Computed values

With DFT-HSE06, we obtain for the Zr_La–Sr_La center in A-lanthanum sesquioxide (most favourable atomic arrangement for each defect charge) (remark: not checked against measurements) a relaxation volume (charge 0) of -4.5 Å³, a slope of the formation energy with tensile biaxial strain in the (001) plane (charge 0) of 92 meV/%, a slope of the formation energy with tensile strain under uniaxial stress along [100] (charge 0, minimum over orientations) of -27 meV/% and a slope of the formation energy with tensile strain under uniaxial stress along [100] (charge 0, maximum over orientations) of 37 meV/%. Calculations on C on Si's site next to Ti on Si's site in 4H-SiC [P63mc] (in its lowest form at each charge) with DFT-r2SCAN (remark: not checked against measurements) yield a relaxation volume (charge 0) of -4.7 Å³, a slope of the formation energy with tensile biaxial strain in the (001) plane (charge 0) of 73 meV/%, a slope of the formation energy with tensile strain under uniaxial stress along [100] (charge 0, minimum over orientations) of 0 meV/% and a slope of the formation energy with tensile strain under uniaxial stress along [100] (charge 0, maximum over orientations) of 46 meV/%.